DFT results

Calculations on the aqueous reaction HF + Si(OH)2(CF3)(OSiH3) → SiH3(OH) + SiF(OH)2(CF3) (undissociated molecules at 1 mol/L in pure water, no explicit solvent) with r²SCAN-D4/SMD//B3LYP-D4 (remark: checked against only a few measurements; the continuum hydrates HF too weakly) yield a ΔrG(25 °C) of -23.5 kJ mol⁻¹. Calculations on interstitial F in WSi2 (space group I4/mmm) (another low site, F next to 1 Si and 2 W, 1.04 Å from the nearest ideal Si site) with r2SCAN yield a F vibrational energy ħω (lowest of three modes, frozen host lattice) of 42 meV, a second-lowest of the three local vibrational mode energies of F (host atoms fixed) of 53 meV and a highest vibrational mode energy ħω of F (host atoms fixed) of 64 meV. Calculations on the decomposition of Si3H8* to SiH3SiH2SiH2* + H* over Co/Si-terminated CoSi(100) in the presence of coadsorbed CH2CHCH2 (3.4 nm⁻²) (slab area 1.17 × 10⁻¹⁴ cm² per cell) with harmonic transition-state theory on r²SCAN+rVV10//rev-vdW-DF2 (remark: the same calculation in rev-vdW-DF2 missed its lab check on clean surfaces' barriers; the layer rearranges into a higher form than its reference, and a lower one may exist; the slab's lower magnetic state isn't used) yield a log10 of the reactive uptake coefficient at 300 °C, excluding site blocking by the layer of 0.0. Calculations on the etch step (*Si)SiCl3 + *Ge-Cl → *Si-*Ge + SiCl4(g), where the two that stay were already bonded before the step (SiCl4 leaving, with a neighbour's Cl; once the site has reacted with 2 Cl2) on Si0.5Ge0.5(100)(2×1) with two Cl per dimer (one on each atom) (Si–Cl = 2.05/2.05/2.06 Å and Si–Si = 2.46 Å at the reacting Si before scission of its 2.46 Å bond, 1.22 nm² supercell) with HSE06-D3(BJ)//r²SCAN+rVV10 (remark: r2SCAN+rVV10 missed its lab check on desorption; includes the strain of a crowded layer; may include the relief of strain in an etched pit; one random arrangement of the alloy) yield an energy change on reaction to the separated products of -0.71 eV. With RPBE ΔSCF on r²SCAN+rVV10 geometries, we obtain for a C atom (bonded to 3 H and C; one of 2 alike) of intact adsorbed acetylacetone (enol) on adsorbate-free Ta(110) (adsorbate coverage of 0.81 per nm²) (remark: not checked against measurements) a core-level C 1s binding-energy shift (relative to C bonded to 3 H and C in gaseous Hacac, a mean over 2 such atoms, after adding the adsorbate-free surface's work function) of -1.30 eV. Calculations on the vapor-phase oxidative addition (OA) step Ru(CO)4 + PH3 → RuH(PH2)(CO)4 with ωB97X-D3(BJ) yield a Hirshfeld (stockholder) charge of ruthenium in the product of 0.20 e. Calculations on a Zn atom (bonded to 4 O; 3.75 Å from the defect) at an O vacancy holding one H (charge -1; as H on metal; the missing O was bonded to 1 Ga and 3 Zn; nearest metals Zn at 1.7 Å, Ga at 1.7 Å, Zn at 1.8 Å, Zn at 2.1 Å and Zn at 3.7 Å) in amorphous Ga-Zn oxide (Ga:Zn = 1:1) with r2SCAN (remark: such values missed their lab check; a learned potential made the glass; it may ionize in a larger cell; metals trap two of the electrons) yield a ⁶⁷Zn NQCC (C_Q) of 32.9 MHz and a quadrupole asymmetry parameter η of 0.33. Calculations on the cleavage of the Si–O bond by HF in water for the Si(OH)F2-OSiH3 cluster model of SiO2 (cluster-continuum, 1 added explicit waters, etchant at 1 M, addition–elimination via an adduct) with ωB97M-V/C-PCM//B3LYP-D4 (remark: this method missed its lab check) yield a relative Gibbs energy of the pre-reactive complex (25 °C, separated reactants as zero) of 23.4 kJ mol⁻¹, a relative Gibbs energy of TS1 (Si-F bond forming and H transfer, 25 °C, separated reactants taken as zero) of 55.0 kJ mol⁻¹, a relative Gibbs energy of intermediate 1 (adduct, 25 °C, separated reactants = 0) of 55.3 kJ mol⁻¹, a Gibbs free energy change from the isolated reactants to the second transition state (hydrogen transfer) at 25 °C of 60.1 kJ mol⁻¹, a ΔG(separated reactants → adduct Int2) at 25 °C of 16.1 kJ mol⁻¹ and a free energy of the third transition state (2 hydrogen transfers) relative to the isolated reactants at 25 °C of 61.3 kJ mol⁻¹. With r2SCAN, we obtain for an O atom (bonded to 4 In; 3.91 Å from the defect) at interstitial H (charge -1; as a hydroxyl; nearest metals Zn at 2.5 Å, Zn at 2.6 Å, In at 2.7 Å, In at 2.7 Å and In at 2.8 Å) in amorphous InZnO_x (In/Zn = 5/1) (remark: not checked against measurements; a learned potential made the glass; it may ionize in a larger cell; metals trap two of the electrons, and in HSE06 such forms are almost never as stable as charge +1; without the cell's charged background, about 0.2 eV higher per unit of positive charge; with the core hole its sign may differ) an initial-state O 1s core-level binding energy shift relative to the O average in the defect-free film of 0.17 eV and an O 1s binding energy shift without final-state effects, relative to the same atom in the absence of the defect of 0.05 eV. With r2SCAN, we obtain for interstitial Tl in amorphous Al2O3 (charge +3 e, most stable site in each amorphous cell, cell-averaged) (remark: a learned potential made the glass) a q_Bader(Tl) of 1.62 e and a net spin magnetization of 0.0 μ_B. With LC-ωPBE-D3(BJ)/SMD//B3LYP-D4, we obtain for SiH2(OH)-GeH3 + NH4⁺/F⁻ (aqueous Si–Ge cleavage, SiGe cluster model) (with 3 extra water molecules treated explicitly, 1 mol L⁻¹ preassembled etchant, via an associative pathway) (remark: this method missed its lab check; the change with temperature is unreliable; ωB97M-V's barriers for Ge and SiGe are far above those from measured etch rates) a log10 of the reaction rate per bond in 1/s from the Eyring equation at 80 °C with the preassociated etchant complex at 1 M of 2.5. Calculations on gallium at the germanium position adjacent to silicon at the germanium position (GaGe–SiGe) in tetragonal germania (charge state -1) with r2SCAN yield an avg. Bader charge (2 Ge sites, 4.3 Å from defect center) of 2.58 e.